We ran DFT (r2SCAN) on a neutral S-on-As antisite in AgCu2AsS4 (I-42m) (40-atom cell) and found that its mean outward NN displacement Δr around the defect is 0.043 Å and its largest displacement magnitude among host-lattice atoms is 0.104 Å.
We ran DFT (r2SCAN) on neutral V_Ti in zinc-blende CTi (54-atom supercell) and found that its mean outward NN displacement Δr around the defect is 0.258 Å and its largest displacement magnitude among host-lattice atoms is 0.258 Å.